When V2TiSb (P4_2/mmc, No. 131) is calculated with SevenNet-0 (machine-learned potential), the elastic modulus C44 is 39.59 GPa, the ν_VRH is 0.350, the longitudinal sound speed in the polycrystalline material is 5.534 km s⁻¹, the transverse wave speed c_T in a polycrystalline solid is 2.656 km s⁻¹ and the θ_D from elastic constants is 355.8 K. When RaO (P6_3/mmc, No. 194) is calculated with r2SCAN, the relative permittivity ε_r (electronic contribution, averaged over directions) is 4.330, the n_∞ (orientational average) is 2.081 and the Δn (n_e − n_o) is 0.019. We ran HSE06 on CdCu2GeS2Se2 (Fmm2, No. 42) and found that its calculated band gap E_g is 1.2 eV. We ran r2SCAN+rVV10 on PdFe4Hf (F-43m, No. 216) and found that its cell volume per atom is 14 A^3/atom.